First-principles data

PtS2Se2Ta in Cm, No. 8, sheet, 2 monolayers; HSE12s (remark: doubtful); work function: 4.76 eV